Simulation summary

PET-OMAD-S (machine-learned potential) gives pyrite-type NiP<sub>2</sub> an arithmetic mean of the Voigt and Reuss shear moduli of 83.81 GPa, a modulus of elasticity (Hill average) of 215.1 GPa, a C<sub>11</sub> of 315.8 GPa, a C<sub>12</sub> of 90.01 GPa, a C<sub>44</sub> of 68.56 GPa and a Poisson's ratio ν<sub>H</sub> in the Hill approximation of 0.283. Experiment gives MgO (periclase, Fm-3m) a density of 3.58 g/cm³ (298 K). DFT-r2SCAN gives MgO (space group F-43m, #216) a volumetric mass density of 2.827 g/cm3, a mean distance to the closest neighbouring atom of 1.974 Å, a unit-cell edge length a of 4.558 Å and a shortest interatomic distance involving Mg of 1.974 Å. GFN1-xTB (tight binding) gives Ga<sub>8</sub>P<sub>4</sub>As<sub>3</sub>Sb (space group P3m1, #156) a C<sub>44</sub> of 25.27 GPa, a Poisson's ratio ν<sub>H</sub> in the Hill approximation of 0.314, a Vickers hardness H<sub>V</sub> from an empirical formula of 4.020 GPa, a longitudinal acoustic velocity (polycrystalline average) of 4.679 km s⁻¹, a speed of sound (shear waves, polycrystal) of 2.436 km s⁻¹ and an elastic Debye temperature θ<sub>D</sub> of 282.2 K. DFT-HSE06 predicts that BeZnCd<sub>2</sub>Se<sub>4</sub> (space group P-42m, #111) has a calculated VBM–CBM gap of 2.21 eV. DFT-r2SCAN predicts that Nb2Zn (space group P4/nmm) has a volume of 17.0 A^3/atom. r²SCAN+SOC gives Y<sub>2</sub>LuGaN (space group P4/mmm, #123) (in the Y<sub>2</sub>ScGaN lattice) a calculated VBM–CBM gap of 0.00 eV. DFT-HSE06 predicts that YZn<sub>3</sub>Al<sub>4</sub> (space group P4/mmm, #123) has a volume of 18.3 A^3/atom. rVV10 predicts that MgBiSbF<sub>12</sub> (space group P1, #1) ((001) in-plane biaxial strain of +3%) (remark: without LO-TO splitting) has a highest phonon wavenumber at q = 0 (without LO–TO splitting) of 634 cm-1. DFT (LDA) gives SrCaPd<sub>2</sub>Au<sub>8</sub> (space group Imm2, #44) (remark: doubtful: it includes the strain energy of another functional's geometry) a formation enthalpy of -0.47 eV atom⁻¹. DFT (LDA) gives BiInSb<sub>2</sub>Se<sub>6</sub> (space group R3m, #160) (remark: doubtful: the gap is so narrow that the bands may be crossed or inverted) a calculated direct band gap of 0.194 eV. HISS+SOC predicts that Sr<sub>2</sub>CN<sub>2</sub>BrI (space group Cm, #8) has a calculated VBM–CBM gap of 5.49 eV. DFT-PBEsol gives AgSbF4 (space group P4/mmm) a volume of 14.4 A^3/atom.